{"compound": "quartz (SiO2)", "space_group": "P3_221", "system": "K_{i}–Mg_{Si} center, charge 0, spin 1/2, about C1 symmetry, nucleus: Mg with 4 O at 1.82 to 2.03 Å, part of the defect, 1.88 Å from the atom with the most spin", "method": "PBEsol on HSE06 geometries", "remark": "HSE06, which gave the structure, may spread the hole too far", "magnesium-25 quadrupole coupling constant eQV_zz/h [MHz]": 20.5, "N↑ − N↓ in the atom's Voronoi cell [electrons]": -0.005}
{"compound": "aqueous oxidation of the Si-Si bond of SiH-Si at a corner of a ten-atom cage cut from silicon and capped with H, as on a (111) face (a cluster model of silicon) by H2O2 with F⁻", "system": "+3 explicit H2O, [preassociated etchant] = 1 M, stepwise oxidation", "method": "ωB97M-V/SMD//B3LYP-D4", "remark": "this method missed its lab check", "effective activation Gibbs energy at 25 °C (maximum rise above the lowest preceding minimum, reactants included) [kJ mol⁻¹]": 103.1, "log₁₀(k_TST/s⁻¹) per bond (25 °C, [preassociated etchant] = 1 M)": -5.3}
{"compound": "Pca2₁ HfO2 with 3.12% Be on cation sites, compensated by vacancies on 1.56% of O sites", "system": "biaxially strained (0%) (111) film, single Hf31BeO63 SQS, coherent polarization reversal through the tetragonal structure", "method": "LDA", "remark": "not checked against measurements; the tetragonal structure is distorted", "ferroelectric switching barrier [meV per formula unit]": 52.2, "energy difference between the reversed and initial states at fixed dopant positions [meV per formula unit]": 4.4, "ferroelectric polarization Ps along c, half of the total reversal 2P_s [μC cm⁻²]": 53.2}
{"compound": "wurtzite AlN", "system": "Vac_{Al}–Y_{Al} center, charge -1, spin 1, about Cs symmetry, nucleus: Al with 4 N at 1.86 to 1.89 Å, 1.86 Å from the atom with the most spin, mean of 2 alike", "method": "PBEsol on HSE06 geometries", "²⁷Al CQ [MHz]": 3.35, "N↑ − N↓ in the atom's Voronoi cell [electrons]": -0.001}
{"compound": "O/Mo(110) (2×1), 0.5 ML in threefold hollow sites", "system": "band of the twist of NH2 bonded to Mo and N (mixed with the rock of NH2 bonded to Mo and N; one mode per cell) at the reacting site after the step N2H4 → NHNH2* + H* (N2H4 dissociates at a bond to H), slab model with a cell area of 1.1 nm²", "method": "r2SCAN+rVV10", "remark": "such values missed their lab check in r2SCAN+rVV10; the product may have lower forms", "harmonic vibrational frequency [cm-1]": 1246, "harmonic frequency ω of the deuterated analog (D for H) [cm-1]": 948}
{"compound": "C2 Si1 Ti3", "space_group": "P6_3/mmc", "system": "Sn_{Ti}, energetically preferred site among the inequivalent ones", "method": "PBEsol on r2SCAN geometries", "remark": "not checked against measurements", "dissolution energy of Sn with elemental bulk Sn and Ti as reference states [eV]": 4.83}
{"compound": "Al2 Au1", "space_group": "Fm-3m", "system": "self-supporting film (orientation (110), thickness 0.42 nm), 2-atomic-layer-thick film", "method": "RPBE on rescaled r2SCAN geometries", "Fermi-level DOS per atom [states/(eV atom)]": 0.376}
{"compound": "diamond cubic Si", "system": "Te_{Si}–Au_{Si} center, charge 0, spin 1/2, about Cs symmetry, nucleus: Si with 4 Si at 2.36 to 2.37 Å, 3.81 Å from the atom with the most spin, mean of 2 alike", "method": "PBEsol on HSE06 geometries", "N↑ − N↓ in the atom's Voronoi cell [electrons]": 0.041}
{"compound": "tetragonal P4mm PbZr0.5Ti0.5O3(001) ferroelectric capacitor with Cu(001) electrodes under short-circuit boundary conditions", "system": "16 cation planes thick, ending in (Zr,Ti)O2 below and PbO above, ordered alloy, fcc Cu strained to fit the film, single domain", "method": "r2SCAN+rVV10", "remark": "not checked against measurements; an interface reacted; such voltages were far off in lab checks, mostly with the wrong sign", "built-in voltage Vbi (top minus bottom electron barrier, D = 0) [V]": 0.06}
{"compound": "In-Zn-O in the amorphous phase (In:Zn at. ratio 5:1)", "system": "O atom (bonded to 3 In and 1 Zn; 3.46 Å from the defect) at interstitial H (charge -1; as a hydroxyl; nearest metals In at 2.6 Å, In at 2.8 Å, In at 2.8 Å, In at 2.8 Å and In at 2.8 Å)", "method": "LAK on r2SCAN geometries", "remark": "such values missed their lab check; a learned potential made the glass; it may ionize in a larger cell; metals trap two of the electrons, and in HSE06 such forms are almost never as stable as charge +1; includes a lasting rearrangement of the glass", "oxygen-17 quadrupolar coupling C_Q [MHz]": 3.30}
{"compound": "the gas-phase ligand exchange Hf(C2H5)F3 + Zn(C2H5)2 → Hf(C2H5)2F2 + Zn(C2H5)F", "method": "PBE0-D3(BJ)//ωB97X-D3(BJ)", "remark": "not checked against measurements", "ΔrH(298 K) [kJ mol⁻¹]": 110.7}
{"compound": "NH2 on the clean (11-20) surface of 4H-polytype SiC", "system": "non-dissociative adsorption, θ = 0.93 nm⁻²", "method": "r2SCAN+rVV10", "adsorbate net charge from Bader analysis [e]": -0.79, "VL shift upon adsorption [eV]": -0.05, "adsorbate magnetic moment, Hirshfeld spin analysis, magnitude [Bohr magnetons]": 0.00}